Q: What does r2SCAN+rVV10 give for the band of the symmetric Rh-N stretch of NH bonded to N and two Rh (mixed with the skeletal bend at NH bonded to N and two Rh; skeletal bend at Rh bonded to N and 9 Rh; one mode per cell) at the reacting site after the step N2H4 → NHNH2* + H* (N2H4 dissociates at a bond to H) on adsorbate-free Rh(111) (cell covering 1.0 square nanometres) (remark: such values missed their lab check in r2SCAN+rVV10; the product may have lower forms)?
A: The harmonic wavenumber is 501 cm-1 and the harmonic wavenumber with D in place of H is 466 cm-1.

Task: estimate the DD-PBE0 + transition-state theory with r2SCAN prefactors result for Cl on O's site in amorphous Ga-Zn oxide (Ga:Zn = 5:1) (mean over sites) (remark: a learned potential made the glass; not checked against measurements; a lower hop is often missed; one hop doesn't show how mobile it is).
Answer: log10 of the lowest-barrier hop's rate per second (charge +1, Cl moves to another place, at 100 °C) -9.4, log10 of the lowest-barrier hop's rate per second (charge +1, Cl moves to another place, at 250 °C) -3.0 and log10 of the lowest-barrier hop's rate per second (charge +1, Cl moves to another place, at 400 °C) 0.6

Task: estimate the binary-encounter-Bethe (BEB) theory on G0W0 levels//ωB97X-D3(BJ) result for gaseous PCl2(OEt) (name: dichloro(ethoxy)phosphine) (remark: not checked against measurements).
Answer: total electron-impact ionization cross section at 100 eV 16.7 Å², total electron-impact ionization cross section at 200 eV 13.1 Å², total electron-impact ionization cross section at 500 eV 7.64 Å² and total electron-impact ionization cross section at 1000 eV 4.61 Å²

Task: estimate the LAK ΔSCF on r2SCAN geometries result for an O atom (neighbours Ga at 1.80 Å (which has 4 O), Zn at 1.88 Å (3 O), Zn at 1.93 Å (4 O); 2.96 Å from the defect) at an O vacancy holding one H (charge +1; as H on metal; the missing O was bonded to 2 Ga and 1 Zn; nearest metals Zn at 1.9 Å, Ga at 2.0 Å, Ga at 3.1 Å, Zn at 3.3 Å and Zn at 3.5 Å) in amorphous Ga-Zn oxide (Ga:Zn = 1:1) (remark: not checked against measurements; a learned potential made the glass; without the cell's charged background, about 0.2 eV higher per unit of positive charge).
Answer: core-level O 1s binding-energy shift (relative to its element's mean in the defect-free film) 0.19 eV